| crystal | space group | theory | remark | m$_e$* [m0] |
|---|---|---|---|---|
| CsAlS$_2$ | C2/c, no. 15 | LDA | - | 0.31 |
| ordered Sr$_{0.8}$Ba$_{0.2}$O | I4/mmm, no. 139 | PBEsol | doubtful | 0.52 |
| lithium hexafluoroniobate (LiNbF$_6$) | C2/m, no. 12 | PBEsol | doubtful | 6.23 |
| ordered Cs$_{1.5}$Rb$_{0.5}$S | P$\bar{4}$m2, no. 115 | r2SCAN | - | 0.36 |
| MgSnN2 | I-42d | LDA | - | 0.14 |
| BaSrLuAsO$_6$ | F$\bar{4}$3m, no. 216 | mBEEF | - | 0.39 |
| ordered Sn$_{0.5}$SiGe$_{1.5}$N$_4$ | Pm, no. 6 | HSEsol+SOC | - | 0.33 |
| KCu$_3$Se$_2$ | P$\bar{3}$m1, no. 164 | PBEsol | - | 0.36 |
| Zn$_3$Hg$_3$Se$_2$S$_4$ | Cm, no. 8 | PBEsol | - | 0.05 |
| K$_2$Pd$_3$Te$_4$ | Fmmm, no. 69 | r2SCAN | - | 0.43 |
| BaCa$_2$ZnO$_4$ | Cmmm, no. 65 | PBEsol | - | 0.67 |
| HgGaAlSe4 | I-4 | r2SCAN | - | 0.18 |